DFT results

Calculations on Ba2MnO3 [#15] with derived from the RPA on the spins' coupling (on r2SCAN+U's orbitals) yield a lead of the best antiparallel order over parallel spins by the RPA of 97 meV per magnetic atom. Calculations on MgAu3Al5 [C2/c] with r²SCAN yield a magnetic moment of 0.00 μB/atom. Calculations on In4Os3TcO14 [R-3m] (u: 3.2, j: 0.39, double counting: following, bands: r2scan, kelvin: 600) with r2SCAN+DMFT at 600 K with U = 3.2 eV and J = 0.39 eV, paramagnetic yield a paramagnet's gap by DMFT of 0.0 eV, a paramagnet's largest lasting local moment along one axis by DMFT of 2.23 μB and a largest instantaneous local moment along one axis by DMFT of 2.58 μB. With r²SCAN, we obtain for Ni3Rh5 [#187] a magnetic moment of 0.84 μB/atom. Calculations on the (121) facet of MgN2O4Zr3 [#1] with r²SCAN yield a surface energy of 1.47 J/m2. Calculations on LiNiN [P-6m2] with PBEsol yield a density of 3.56 g/cm³, an energy above competing phases of 242 meV/atom and a states at Fermi level of 0.54 per eV per atom. Calculations on the (001) facet of Re3W [#131] with r²SCAN yield a surface energy of 3.15 J/m2. Calculations on AlCrMoRu4Zn [#123] with PBEsol yield a magnetic moment of 0.00 μB/atom. Calculations on AlCo2S4 [#227] (double counting: fixed, bands: pbesol, kelvin: 600) with PBEsol+DMFT at 600 K with a fixed double counting, paramagnetic yield a paramagnet's gap by DMFT of 0.0 eV, a mass enhancement by DMFT of 1.42, an electronic heat capacity coefficient γ by DMFT, per formula unit of 10.7 mJ/(mol K²), a paramagnet's largest lasting local moment along one axis by DMFT of 0.26 μB and a largest instantaneous local moment along one axis by DMFT of 1.31 μB. With r²SCAN, we obtain for H6ScY2 [#71] a volume of 10.8 Å³/atom. With r2SCAN+Gutzwiller with U = 7.3 eV, we obtain for Co2Pd3Zn4 [I4/mmm] (u: 7.3) a mass enhancement by the Gutzwiller approximation of 1.20 and a root-mean-square local moment along one axis by the Gutzwiller approximation, on the most magnetic site of 1.27 μB. Calculations on the (001) facet of Cl4NiPd [#10] with r2SCAN+U yield a surface energy of 0.02 J/m2. Calculations on HfSi3 [Pmma] with r²SCAN yield a density of 6.28 g/cm³, an energy above competing phases of 117 meV/atom, a cohesive energy of 5.40 eV/atom and a states at Fermi level of 0.22 per eV per atom. With r2SCAN+U, we obtain for NbO8V7 [#12] a formation energy of -2.00 eV/atom. Calculations on Fe2NiO6Si [#14] with r2SCAN+U yield a density of 4.67 g/cm³ and an energy above competing phases of 55 meV/atom. Calculations on As4MgNi5 [#12] with r2SCAN+rVV10 yield a formation energy of -0.28 eV/atom.